With r²SCAN, we obtain for the (1 0 0) facet of LaIrSn3 intermetallic in I4mm (9.5 Å thick film) a surface energy of 0.79 J m⁻².
Calculations on B incorporated on the Te sublattice (B_Te) in PdTe2 (palladium ditelluride) in P-3m1 (sublattice concentration 1/18) with LDA (remark: doubtful: it includes the strain energy of another functional's geometry) yield a substitution energy E_sub of 3.06 eV.
Calculations on In incorporated on the vanadium sublattice (In_V) in VMoO5 (vanadyl molybdate) in P4/n (sublattice concentration 1/4) with LDA+U yield a total spin magnetic moment of the cell of 1.999 μB and a maximum site-projected spin moment of 0.970 μB.
Calculations on the (1 0 0) facet of Mn2Ga5 intermetallic in P4/mbm (8.7 Å thick film) with PBEsol yield a surface energy of 1.34 J m⁻².
With PET-OMat-S (machine-learned potential), we obtain for the (11-20) facet of PdAu3In3Sn3 intermetallic in P3m1 (8.9 Å thick film) a surface energy of 0.53 J m⁻².
With HSE12, we obtain for Ba3FeC4 in P-1 a calculated E_gap of 0.00 eV.
Calculations on Co2NiCu2 intermetallic in I4mm with PBEsol+DMFT yield a largest long-lived d-shell local moment in the paramagnetic state of 1.151 μB, a largest equal-time local magnetic moment of any d shell of 1.674 μB and a quasiparticle mass enhancement 1/Z of 2.890.
With r2SCAN+D3(BJ)+SOC, we obtain for Sc substituting for U in UReB3 in P63/mmc (1 in 12) (remark: doubtful) a density of states within about 0.4 eV of the Fermi energy of 0.585 states/eV per atom.
Calculations on PdCuGa intermetallic in I4mm with r²SCAN yield a density of states within about 0.2 eV of the Fermi energy of 0.323 states/eV per atom and an avg. Fermi velocity vF of 9.696 10⁵ m/s.
Calculations on Sn incorporated on the Bi sublattice (Sn_Bi) in iridium bismuth sulfide IrBiS in Pca21 (sublattice concentration 1/8) with r²SCAN yield a substitution energy E_sub of -0.01 eV.
Calculations on Cd3S2Se in P63mc with CHGNet 0.3.0 (machine-learned potential) yield an atomic volume of 27.4 Å³/atom.
With HSE12s, we obtain for the (0 1 0) facet of indium zirconium fluoride In2ZrF6 in C2/m (15.5 Å thick film) a CBM depth below vacuum of 3.18 eV.
With HSE06, we obtain for the (1 1 0) facet of BaPdCuGa2 intermetallic in P4/nmm (10.9 Å thick film) a density of states within about 0.2 eV of the Fermi energy of 0.412 states/eV per atom.
With SevenNet-0 (machine-learned potential), we obtain for WPd4Au intermetallic in Pmmm (remark: without LO-TO splitting) a top zone-centre optical mode of 190 cm-1.
With BEEF-vdW, we obtain for the (101) surface of Zr4Ag in I4/m (10.7 Å film) a vacuum work function of 3.56 eV.
Calculations on the (11-20) facet of Ag4CuIn intermetallic in P3m1 (8.8 Å thick film) with HSE06 yield a calculated E_gap of 0.00 eV.
With r²SCAN, we obtain for ordered CdS0.75Se0.25 in C2/m a minimum interatomic distance of 2.697 Å.
With r²SCAN, we obtain for the (0 1 0) facet of Sc2AgGa2 intermetallic in C2/m (4.2 Å thick film) a density of states within about 0.2 eV of the Fermi energy of 1.012 states/eV per atom.
With r²SCAN, we obtain for the (1 0 0) facet of yttrium manganese iron germanide YMnFeGe2 in I-4m2 (3.9 Å thick film) a vacuum work function of 4.14 eV.
Calculations on the (11-20) facet of calcium gold phosphide CaAuP in P63/mmc (4.2 Å thick film) with HSE06 yield an IP of 4.28 eV.
With PBEsol, we obtain for Mn4VFeAl2 intermetallic in P4/mmm (remark: doubtful) a calculated E_gap of 0.00 eV.
Calculations on Sn substituting for Al (site 6 of 6) in Al2O3 in Pm (1 in 12) with r²SCAN yield a lattice parameter a of 7.460 Å, a cell length b of 3.111 Å, a lattice constant c of 7.644 Å, a doped-site bond distance d_avg, averaged over the 6 nearest neighbours of 2.182 Å and a volume change per atom of 6.651 %.
Calculations on a neutral Co-on-Ru antisite in RuCo2AlC in P4/mmm (30-atom cell) with r²SCAN yield a density of states within about 0.4 eV of the Fermi energy of 0.445 states/eV per atom, a spin polarization around the Fermi energy of -5.81 %, a total spin magnetic moment of the cell of 11.17 μB and a maximum site-projected spin moment of 1.077 μB.
Calculations on neutral H at an interstitial site (H_i) in TiMo8 intermetallic in I4/mmm (27 atoms per supercell) with r²SCAN yield a greatest distance moved by any host atom of 0.067 Å.
Calculations on Fe2Pd8Pt intermetallic in C2/m with MS1 yield a density of states within about 0.4 eV of the Fermi energy of 0.824 states/eV per atom, a spin polarization around the Fermi energy of -27.06 % and a maximum site-projected spin moment of 3.456 μB.
Calculations on O4Te3U4 in I4/mmm with PBEsol+U yield a maximum site-projected spin moment of 1.966 μB.
With PBEsol+DMFT, we obtain for CoPd2Ni5 in R3m a largest long-lived d-shell local moment in the paramagnetic state of 1.486 μB and a largest equal-time local magnetic moment of any d shell of 1.854 μB.
With PBEsol, we obtain for Li incorporated on the Al sublattice (Li_Al) in H-phase AlCTi2 (sublattice concentration 1/8) a density of states within about 0.4 eV of the Fermi energy of 0.503 states/eV per atom.
Calculations on the (1 1 0) facet of LaYNiCu intermetallic in F-43m (7.3 Å thick film) with r²SCAN yield a mean nearest-neighbor separation of 2.846 Å, a film thickness measured between the outermost atomic centers of 5.189 Å and a minimum interatomic distance of 2.611 Å.
With r2SCAN+SOC, we obtain for Bi incorporated on the Ge sublattice (Bi_Ge) in scandium ruthenium germanide Sc4Ru7Ge6 in Im-3m (sublattice concentration 1/12) a substitution energy E_sub of 1.47 eV.
Calculations on GeSi5Ta3 in C2 with PBEsol yield a density of states within about 0.2 eV of the Fermi energy of 0.345 states/eV per atom.
Calculations on the (0 1 0) facet of Sc2CuGa2 intermetallic in C2/m (8.2 Å thick film) with HISS yield a vacuum work function of 3.94 eV.